formula; system; method; remark; result
AlF adsorbed on the Rh (100) facet; -; optB88-vdW//rev-vdW-DF2; the same calculation in rev-vdW-DF2 missed its lab check; "chemisorption or physisorption energy (negative if bound) -3.55 eV; formation energy with Al(s), HF(g) and H2(g) as reference states -3.70 eV"
Ti(N(CH3)2)2Cl2 adsorbed on Si-terminated C54-TiSi2(111) precovered with 17.6 Ti per nm²; 1.36 nm² cell; RPBE//rev-vdW-DF2; "the same calculation in rev-vdW-DF2 missed its lab check on clean surfaces; the program warned about an electronic state; an adsorbed state may be short-lived; it may split as it lands"; "chemisorption or physisorption energy (negative if bound) -2.27 eV; adsorption energy difference from the bare surface (positive if weaker) -2.45 eV"
NiCp(NO) adsorbed on Ni-terminated δ-Ni2Si(100) (axes b < a < c) precovered with 3.8 Cl per nm²; supercell area of 1.05 nm²; r2SCAN+rVV10//rev-vdW-DF2; "the same calculation in rev-vdW-DF2 missed its lab check on clean surfaces; the layer rearranges into a higher form than its reference, and a lower one may exist; an adsorbate's ring lies on the surface, and has nearly left its metal"; "chemisorption or physisorption energy (negative if bound) -3.00 eV; adsorption energy difference from the bare surface (positive if weaker) 0.27 eV"
SiH3N(CH3)2 adsorbed on Ru/Si-terminated CsCl-type RuSi(110) precovered with 3.1 PF3 per nm²; supercell area of 0.97 nm²; r2SCAN+rVV10//rev-vdW-DF2; the same calculation in rev-vdW-DF2 missed its lab check on clean surfaces; chemisorption or physisorption energy (negative if bound) -1.72 eV
F2/GaN(0001) with NH2 and NH3 on the top-layer Ga atoms in a 3:1 ratio; not dissociated, surface concentration 0.95E14 cm-2; rev-vdW-DF2//r2SCAN+rVV10; "not checked against measurements; the slab has an unscreened polarization field; at best metastable, as a reacted form is lower in r2SCAN+rVV10"; E_slab+ads − E_slab − E_ads,free -0.16 eV
pyridine adsorbed on α-quartz SiO2(0001) with 9.7 F per nm²; not dissociated, surface concentration 0.70E14 cm-2; r2SCAN+rVV10; not checked against measurements; E_slab+ads − E_slab − E_ads,free -0.78 eV
AlI3 adsorbed on Al/Ni-terminated NiAl(110) precovered with 1.2 iPr-amd per nm²; 1.64 nm² cell, iPr-amd: N,N'-diisopropylacetamidinate; RPBE//rev-vdW-DF2; "the same calculation in rev-vdW-DF2 missed its lab check on clean surfaces; a bond is so stretched that an adsorbate may be little more than its pieces; an adsorbed state may be short-lived; it may split as it lands"; chemisorption or physisorption energy (negative if bound) 0.53 eV
IrF4 adsorbed on Ir(100); -; rev-vdW-DF2; this method missed its lab check; "chemisorption or physisorption energy (negative if bound) -3.02 eV; formation energy with Ir(s), HF(g) and H2(g) as reference states 1.77 eV"
SiMe3(NHSiMe3) adsorbed on fluorinated bixbyite Y2O3(111), with 3.1 bridging F per nm²; not dissociated, surface concentration 0.52E14 cm-2; r2SCAN+rVV10; not checked against measurements; E_slab+ads − E_slab − E_ads,free -1.17 eV
SiHCl3 adsorbed on Si-terminated IrSi(011) (axes b < a < c) precovered with 2.5 CH2CHCH2 per nm²; supercell area of 1.57 nm²; RPBE//rev-vdW-DF2; the same calculation in rev-vdW-DF2 missed its lab check on clean surfaces; "chemisorption or physisorption energy (negative if bound) 0.25 eV; adsorption energy difference from the bare surface (positive if weaker) 0.00 eV"
SiH4* on Si-terminated NiSi2(111) precovered with 15.6 Si*/nm²; supercell area of 1.15 nm²; r2SCAN+rVV10//rev-vdW-DF2; the same calculation in rev-vdW-DF2 missed its lab check on clean surfaces; "chemisorption or physisorption energy (negative if bound) -0.18 eV; adsorption energy difference from the bare surface (positive if weaker) 0.02 eV"
Ru(cymene)(chd) adsorbed on Ru(10-15) precovered with 0.6 cymene per nm²; 1.69 nm² cell, chd: 1,3-cyclohexadiene, cymene: p-cymene; rev-vdW-DF2; "this method missed its lab check on clean surfaces; an adsorbate's ring lies on the surface, and has nearly left its metal; it may split as it lands; the search may have missed a lower arrangement of the layer"; "chemisorption or physisorption energy (negative if bound) -5.15 eV; adsorption energy difference from the bare surface (positive if weaker) 0.52 eV"
Al(CH3)2Cl adsorbed on Al-terminated γ-TiAl(110) precovered with 17.5 Al per nm²; supercell area of 1.37 nm²; rev-vdW-DF2; "this method missed its lab check on clean surfaces; an adsorbed state may be short-lived"; "chemisorption or physisorption energy (negative if bound) -1.11 eV; adsorption energy difference from the bare surface (positive if weaker) 0.19 eV"
SiH3CH3 adsorbed on Si-terminated tetragonal MoSi2(112) precovered with 2.4 (CH3)3CN per nm²; 1.65 nm² cell; r2SCAN+rVV10//rev-vdW-DF2; the same calculation in rev-vdW-DF2 missed its lab check on clean surfaces; chemisorption or physisorption energy (negative if bound) -0.29 eV
Mo(CO)6 adsorbed on chlorinated rutile TiO2(110) with 2.6 terminal and 2.6 bridging Cl per nm²; not dissociated, surface concentration 0.87E14 cm-2; HSE06-D3//r2SCAN+rVV10; "not checked against measurements; depends on the slab's thickness"; E_slab+ads − E_slab − E_ads,free -1.03 eV
N2 on CH2CHCH2-precovered Mo(110) (2.7 CH2CHCH2/nm²); supercell area of 1.12 nm²; optB88-vdW//rev-vdW-DF2; the same calculation in rev-vdW-DF2 missed its lab check on clean surfaces; "chemisorption or physisorption energy (negative if bound) -1.59 eV; adsorption energy difference from the bare surface (positive if weaker) -0.09 eV"
SiI4 on Si/Ti-terminated Ti5Si3(0001); -; optB88-vdW//rev-vdW-DF2; "the same calculation in rev-vdW-DF2 missed its lab check; the program warned about an electronic state; some starts fell apart, so it may be short-lived"; "chemisorption or physisorption energy (negative if bound) -2.37 eV; formation energy relative to HI(g), SiH4(g) and H2(g) -5.11 eV"
Si(OEt)4 adsorbed on fluorinated β-Ga2O3(010), with 2.9 terminal F and 8.7 bridging F per nm²; not dissociated, surface concentration 0.73E14 cm-2; ωB97M-V//r2SCAN+rVV10; "not checked against measurements; the surface is metastable, as it has a lower form"; E_slab+ads − E_slab − E_ads,free -2.48 eV
Ta(NMe2)5 adsorbed on bare hexagonal La2O3(0001); not dissociated, surface concentration 0.83E14 cm-2; HSE06-D3//r2SCAN+rVV10; not checked against measurements; E_slab+ads − E_slab − E_ads,free -1.91 eV
Ni(CH2CHCH2)2 adsorbed on Ni/Si-terminated NiSi(111) precovered with 1.7 CH2CHCH2 per nm²; 1.16 nm² cell; r2SCAN+rVV10//rev-vdW-DF2; "the same calculation in rev-vdW-DF2 missed its lab check on clean surfaces; the layer rearranges into a higher form than its reference, and a lower one may exist"; chemisorption or physisorption energy (negative if bound) -2.37 eV
H2 adsorbate on Al-terminated Al3Ti(110) bearing 11.4 Cl atoms nm⁻²; supercell area of 1.4 nm²; optB88-vdW//rev-vdW-DF2; "the same calculation in rev-vdW-DF2 missed its lab check on clean surfaces; the surface itself rearranges; an adsorbed state may be short-lived; the layer has a lower arrangement that the search missed; may include a further rebuilding of the surface"; "chemisorption or physisorption energy (negative if bound) -0.10 eV; adsorption energy difference from the bare surface (positive if weaker) -0.03 eV"
adsorbed Cl atom on the Si-terminated CoSi2(111) surface precovered with 3.6 CO/nm²; supercell area of 1.12 nm²; r2SCAN+rVV10//rev-vdW-DF2; the same calculation in rev-vdW-DF2 missed its lab check on clean surfaces; "chemisorption or physisorption energy (negative if bound) -3.25 eV; adsorption energy difference from the bare surface (positive if weaker) 0.12 eV"
pyridine adsorbed on hydroxylated monoclinic ZrO2(-111), with 2.3 terminal OH, 2.3 bridging OH and 2.3 H2O per nm²; not dissociated, surface concentration 0.75E14 cm-2; r2SCAN+rVV10; not checked against measurements; E_slab+ads − E_slab − E_ads,free -1.34 eV
adsorbed I atom on the Si-terminated NbSi2(10-12) surface precovered with 3.9 N(CH3)2/nm²; supercell area of 1.53 nm²; rev-vdW-DF2; this method missed its lab check on clean surfaces; "chemisorption or physisorption energy (negative if bound) -2.50 eV; adsorption energy difference from the bare surface (positive if weaker) 0.31 eV"
Al(CH3CH(CH2)CH3)3 adsorbed on Al-terminated RuAl(100) precovered with 1.9 Me-amd per nm²; 1.61 nm² cell, Me-amd: N,N'-dimethylacetamidinate; optB88-vdW//rev-vdW-DF2; the same calculation in rev-vdW-DF2 missed its lab check on clean surfaces; "chemisorption or physisorption energy (negative if bound) -1.63 eV; adsorption energy difference from the bare surface (positive if weaker) 0.14 eV"
Al(CH3)3 adsorbed on Al-terminated θ-CuAl2(001) precovered with 1.1 iPr-amd per nm²; 1.83 nm² cell, iPr-amd: N,N'-diisopropylacetamidinate; r2SCAN+rVV10//rev-vdW-DF2; the same calculation in rev-vdW-DF2 missed its lab check on clean surfaces; chemisorption or physisorption energy (negative if bound) -1.15 eV
SiH3N(CH3)2 adsorbed on Si-terminated MnP-structured RhSi(011) (b < a < c) precovered with 10.1 F nm⁻²; supercell area of 1.58 nm²; rev-vdW-DF2; "this method missed its lab check on clean surfaces; the surface itself rearranges; the layer rearranges into a lower form than its reference; it may split as it lands; the layer has a lower arrangement that the search missed; may include a further rebuilding of the surface"; chemisorption or physisorption energy (negative if bound) -0.96 eV
NF3 adsorbed on fluorinated bixbyite In2O3(111), with 3.4 bridging F per nm²; coverage 0.56 per nm², intact; RPBE-D3//r2SCAN+rVV10; "not checked against measurements; at best metastable, as a reacted form is lower in r2SCAN+rVV10"; E_slab+ads − E_slab − E_ads,free -0.17 eV
Hf(NMe2)4 adsorbed on fluorinated rutile GeO2(110), with 5.6 terminal F and 5.6 bridging F per nm²; not dissociated, surface concentration 0.93E14 cm-2; rev-vdW-DF2//r2SCAN+rVV10; "not checked against measurements; the gap nearly closes, so it's sensitive to the cell and method; a lower structure may have been missed; depends on the slab's thickness"; E_slab+ads − E_slab − E_ads,free -1.95 eV
adsorbed TaI5 on the silicon-terminated (10-12) surface of TaSi2 already bearing 6.5 CH3 per square nanometer; supercell area of 1.53 nm²; rev-vdW-DF2; "this method missed its lab check on clean surfaces; the surface itself rearranges; an adsorbed state may be short-lived"; chemisorption or physisorption energy (negative if bound) -0.92 eV
SiMe3(NHSiMe3) adsorbed on chlorinated monoclinic HfO2(-111), with 2.3 terminal Cl and 6.9 bridging Cl per nm²; not dissociated, surface concentration 0.76E14 cm-2; rev-vdW-DF2//r2SCAN+rVV10; not checked against measurements; E_slab+ads − E_slab − E_ads,free -0.53 eV
CO adsorbed on Si(100)-(2×1), with one Br on each dimer atom; coverage 0.85 per nm², intact; r2SCAN+rVV10; not checked against measurements; E_slab+ads − E_slab − E_ads,free -0.12 eV